DFT results

At the GGA-PBEsol level, cadmoselite (CdSe) (+2% biaxial strain in the (10-10) plane, other dimensions held) shows an energy relative to the unstrained cell of 7.740 meV/atom and a mean in-plane stress, positive in tension of 2.114 GPa.
At the r²SCAN+rVV10 level, GaHg2CuSe4 [I-4, #82] (+2.25% shear strain between [110] and [001]) shows an energy relative to the unstrained cell of 1.102 meV/atom and a shear stress of 0.633 GPa.
According to r²SCAN, Pd2Cl5F3 [Cm] (-2.4% biaxial strain in the (001) plane) has an energy relative to the unstrained cell of 5.359 meV/atom and a mean in-plane stress, positive in tension of -1.899 GPa.
At the DFT-LDA level, MgO (+3.6% biaxial strain in the (110) plane, other dimensions held) shows an energy relative to the unstrained cell of 28.95 meV/atom and a mean in-plane stress, positive in tension of 13.68 GPa.
According to r²SCAN, GeS2 [I-42d] (+2.4% uniaxial strain along [110], other dimensions held) has an energy relative to the unstrained cell of 1.152 meV/atom and a uniaxial stress, positive in tension of 0.798 GPa.
According to DFT-LDA, SbSeCl [C2/m, #12] (+3% biaxial strain in the (100) plane) has an energy relative to the unstrained cell of 7.171 meV/atom and a mean in-plane stress, positive in tension of 1.435 GPa.
According to r²SCAN, InGa2BP4 [R3m] (+1% biaxial strain in the (0001) plane) has an energy relative to the unstrained cell of 2.207 meV/atom and a mean in-plane stress, positive in tension of 1.793 GPa.
According to r²SCAN, Zn2CdSeTe2 [P2, #3] (+2.4% uniaxial strain along [010]) has an energy relative to the unstrained cell of 3.120 meV/atom and a uniaxial stress, positive in tension of 1.639 GPa.
According to r²SCAN+D3(BJ), AuAgS [P21/m, #11] (+2% biaxial strain in the (100) plane, other dimensions held) has an energy relative to the unstrained cell of 6.235 meV/atom and a mean in-plane stress, positive in tension of 2.162 GPa.
According to PET-OMAD-S (machine-learned potential), In3Cd2NaBa6 [Immm, #71] (-1% biaxial strain in the (010) plane) has an energy relative to the unstrained cell of 0.478 meV/atom and a mean in-plane stress, positive in tension of -0.190 GPa.
According to r²SCAN, AlZnPSe [R3m, #160] (+0.8% biaxial strain in the (0001) plane) has an energy relative to the unstrained cell of 1.397 meV/atom and a mean in-plane stress, positive in tension of 1.349 GPa.
At the GGA-PBEsol level, zinc-blende GaAs [F-43m] (+1.5% shear strain between [110] and [001]) shows an energy relative to the unstrained cell of 0.883 meV/atom and a shear stress of 0.821 GPa.
At the SevenNet-l3i5 (machine-learned potential) level, NbRbSe3 [Cmc21, #36] (+2% biaxial strain in the (001) plane, other dimensions held) shows an energy relative to the unstrained cell of 1.817 meV/atom and a mean in-plane stress, positive in tension of 0.466 GPa.
According to PET-MAD-S 1.6 (machine-learned potential), ZrScN [P-6m2, #187] (-0.75% biaxial strain in the (11-20) plane) has an energy relative to the unstrained cell of 1.577 meV/atom and a mean in-plane stress, positive in tension of -2.083 GPa.
At the r²SCAN level, Zr2N2Se [P63/mmc, #194] (-1% biaxial strain in the (0001) plane) shows an energy relative to the unstrained cell of 3.225 meV/atom and a mean in-plane stress, positive in tension of -3.455 GPa.
At the MACE-MPA-0 (machine-learned potential) level, In3NAsSb [P3m1, #156] (+1% uniaxial strain along [1-100]) shows an energy relative to the unstrained cell of 0.278 meV/atom and a uniaxial stress, positive in tension of 0.326 GPa.